Calculated properties

We ran r²SCAN+U on MgV4O10 in Pmm2 and found that its mean Bader basin volume V_Bader of Mg is 5.5 Å3, its mean Bader basin volume V_Bader of V is 7.4 Å3 and its mean Bader basin volume V_Bader of O is 14.7 Å3.
We ran r²SCAN+U on MoO3Sr in #11 and found that its mean Bader basin volume V_Bader of Sr is 15.9 Å3, its mean Bader basin volume V_Bader of Mo is 10.2 Å3 and its mean Bader basin volume V_Bader of O is 12.7 Å3.
When PrSi in #62 is calculated with r2SCAN, the mean Bader basin volume V_Bader of Pr is 23.4 Å3 and the mean Bader basin volume V_Bader of Si is 26.2 Å3.
When IrRh2Sc4 in #166 is calculated with r2SCAN, the mean Bader basin volume V_Bader of Sc is 11.4 Å3, the mean Bader basin volume V_Bader of Rh is 29.8 Å3 and the mean Bader basin volume V_Bader of Ir is 24.9 Å3.
When F2Fe in #12 is calculated with r²SCAN+U, the mean Bader basin volume V_Bader of Fe is 10.0 Å3 and the mean Bader basin volume V_Bader of F is 14.1 Å3.
We ran r²SCAN+rVV10 on BrGeTe in #12 and found that its mean Bader basin volume V_Bader of Ge is 20.7 Å3, its mean Bader basin volume V_Bader of Te is 36.3 Å3 and its mean Bader basin volume V_Bader of Br is 37.3 Å3.
When AlH6I3N2 in #12 is calculated with r²SCAN+rVV10, the mean Bader basin volume V_Bader of Al is 5.0 Å3, the mean Bader basin volume V_Bader of N is 15.5 Å3, the mean Bader basin volume V_Bader of H is 3.9 Å3 and the mean Bader basin volume V_Bader of I is 48.5 Å3.
When CeClO4V in #12 is calculated with r2SCAN, the mean Bader basin volume V_Bader of Ce is 15.6 Å3, the mean Bader basin volume V_Bader of V is 7.6 Å3, the mean Bader basin volume V_Bader of O is 15.7 Å3 and the mean Bader basin volume V_Bader of Cl is 29.2 Å3.
When K3O6OsSr2 in #12 is calculated with r2SCAN, the mean Bader basin volume V_Bader of K is 19.0 Å3, the mean Bader basin volume V_Bader of Sr is 16.8 Å3, the mean Bader basin volume V_Bader of Os is 11.6 Å3 and the mean Bader basin volume V_Bader of O is 15.2 Å3.
We ran r2SCAN on Nb4Ta3W in #123 and found that its mean Bader basin volume V_Bader of Ta is 18.3 Å3, its mean Bader basin volume V_Bader of Nb is 16.4 Å3 and its mean Bader basin volume V_Bader of W is 20.9 Å3.
When Y2Ti4Cu3N3 in C2/c is calculated with r2SCAN, the mean Bader basin volume V_Bader of Y is 14.5 Å3, the mean Bader basin volume V_Bader of Ti is 10.1 Å3, the mean Bader basin volume V_Bader of Cu is 19.6 Å3 and the mean Bader basin volume V_Bader of N is 12.3 Å3.
When BiCs3Se9U2 in #164 is calculated with r²SCAN+rVV10, the mean Bader basin volume V_Bader of Cs is 37.1 Å3, the mean Bader basin volume V_Bader of Bi is 22.5 Å3, the mean Bader basin volume V_Bader of U is 18.8 Å3 and the mean Bader basin volume V_Bader of Se is 35.4 Å3.
We ran r²SCAN+rVV10 on As2N3Sr8 in #12 and found that its mean Bader basin volume V_Bader of Sr is 23.0 Å3, its mean Bader basin volume V_Bader of As is 57.3 Å3 and its mean Bader basin volume V_Bader of N is 23.4 Å3.
We ran r2SCAN on Mg3Ag2Zn2P4 in P-3m1 and found that its mean Bader basin volume V_Bader of Mg is 6.4 Å3, its mean Bader basin volume V_Bader of Ag is 20.7 Å3, its mean Bader basin volume V_Bader of Zn is 14.4 Å3 and its mean Bader basin volume V_Bader of P is 27.2 Å3.
We ran r²SCAN+rVV10 on SeSnTe2Y4 in #10 and found that its mean Bader basin volume V_Bader of Y is 17.0 Å3, its mean Bader basin volume V_Bader of Sn is 40.7 Å3, its mean Bader basin volume V_Bader of Te is 40.9 Å3 and its mean Bader basin volume V_Bader of Se is 33.6 Å3.
We ran r2SCAN on Hf5In6Ti in #71 and found that its mean Bader basin volume V_Bader of Hf is 18.5 Å3, its mean Bader basin volume V_Bader of Ti is 14.3 Å3 and its mean Bader basin volume V_Bader of In is 24.2 Å3.
When BaF6Rh in #148 is calculated with r2SCAN, the mean Bader basin volume V_Bader of Ba is 22.9 Å3, the mean Bader basin volume V_Bader of Rh is 10.4 Å3 and the mean Bader basin volume V_Bader of F is 13.3 Å3.
When CaLa2Ru in #12 is calculated with r2SCAN, the mean Bader basin volume V_Bader of Ca is 21.6 Å3, the mean Bader basin volume V_Bader of La is 34.7 Å3 and the mean Bader basin volume V_Bader of Ru is 37.8 Å3.
When Mo5PdV6 in #71 is calculated with r2SCAN, the mean Bader basin volume V_Bader of V is 10.6 Å3, the mean Bader basin volume V_Bader of Mo is 17.6 Å3 and the mean Bader basin volume V_Bader of Pd is 18.9 Å3.
We ran r2SCAN on MnNaNiTe3 in #11 and found that its mean Bader basin volume V_Bader of Na is 10.4 Å3, its mean Bader basin volume V_Bader of Ni is 14.4 Å3, its mean Bader basin volume V_Bader of Mn is 12.7 Å3 and its mean Bader basin volume V_Bader of Te is 39.5 Å3.
We ran r²SCAN+rVV10 on BeI4NaRb in #11 and found that its mean Bader basin volume V_Bader of Rb is 30.0 Å3, its mean Bader basin volume V_Bader of Na is 10.9 Å3, its mean Bader basin volume V_Bader of Be is 2.6 Å3 and its mean Bader basin volume V_Bader of I is 53.2 Å3.
We ran r²SCAN+rVV10 on BaNiPuSe3 in #63 and found that its mean Bader basin volume V_Bader of Ba is 26.4 Å3, its mean Bader basin volume V_Bader of Ni is 14.5 Å3, its mean Bader basin volume V_Bader of Pu is 20.1 Å3 and its mean Bader basin volume V_Bader of Se is 30.2 Å3.
When Al2Cu2La3 in #71 is calculated with r2SCAN, the mean Bader basin volume V_Bader of La is 25.9 Å3, the mean Bader basin volume V_Bader of Cu is 22.4 Å3 and the mean Bader basin volume V_Bader of Al is 26.0 Å3.
When CaPd2Sb in R-3m is calculated with r2SCAN, the mean Bader basin volume V_Bader of Ca is 14.2 Å3, the mean Bader basin volume V_Bader of Pd is 22.7 Å3 and the mean Bader basin volume V_Bader of Sb is 27.0 Å3.